formula, space group, case, method, remark, result, measured
CsI3Pb, "P4/mbm, tetragonal", (001)-plane biaxial strain: -3%, vdW-DF2, -, calculated E_gap 1.48 eV, -
AlGa2N5Sc2, "R-3m, rhombohedral", -, MACE-MPA-0 (machine-learned potential), -, C44 99.09 GPa; Voigt-Reuss-Hill Poisson ratio ν_VRH 0.276; polycrystalline P-wave velocity 8.284 km/s; isotropic aggregate V_S 4.609 km/s; Debye temperature from elastic constants 705.4 K, -
CGa2S, "P3m1, trigonal", -, PBE+D3(BJ), -, reciprocal of the direction-averaged inverse hole effective mass 0.329 m₀, -
cubic CsPbF3, Pm-3m, "+1% uniaxial strain along [111], other dimensions held", LDA, -, calculated E_gap 2.25 eV, -
LaNaO6Zr2, "P4/mmm, tetragonal", keeping the NaLaTi2O6 lattice, GGA-PBE, -, calculated E_gap 3.30 eV, -
MgSc4CdAl2, R-3m, -, PET-OMat-S (machine-learned potential), -, C44 32.79 GPa, -
Cd2O4SnZn, "Amm2, orthorhombic", 6 GPa, LDA, -, V/N 12.6 Å³ per atom, -
In6NSb5, "P31m, trigonal", -, LDA, -, electronic density of states near the Fermi level (within about 0.4 eV) 0.106 states/eV per atom, -
SiGe, P-6m2, -1.6% uniaxial strain along [11-20], revPBE, doubtful: the gap is so narrow that the bands may be crossed or inverted, calculated direct band gap 0.217 eV, -
GePt2Si, "Pmc21, orthorhombic", "+1.5% [010] uniaxial strain, lateral dimensions fixed", MACE-MPA-0 (machine-learned potential), -, energy relative to the unstrained structure 2.659 meV atom⁻¹; applied uniaxial stress (σ > 0 for tension) 3.471 GPa, -
WC-type TaC, P-6m2, at 3 GPa, SevenNet-0 (machine-learned potential), -, bulk modulus B 293 GPa, "TaC (rock salt, Fm-3m) at ambient pressure: bulk modulus 283 GPa (single crystal, from measured single-crystal elastic constants)"
GaIn2, P-3m1, -, PW91, -, calculated E_gap 0.00 eV, -
CoNiCu2, P4mm, "-3.6% biaxial strain in the (001) plane, other dimensions held", EAM (force field), -, energy relative to the unstrained structure 32.74 meV atom⁻¹; direction-averaged in-plane stress σ_ip (positive for tension) -14.46 GPa, -
Al2NP, "R3m, rhombohedral", -, PET-MAD-S 1.6 (machine-learned potential), without LO-TO splitting, highest-frequency Γ mode without LO–TO splitting 675 cm-1, -
WSiC2, P3m1, +0.75% biaxial strain in the (0001) plane, GGA-PBEsol, -, V/N 11.6 Å³ per atom, -
2H-SiC, P63mc, -, GGA-PBE, doubtful: it includes the strain energy of another functional's geometry, ΔE (vs. R3m phase) 3.90 meV atom⁻¹, -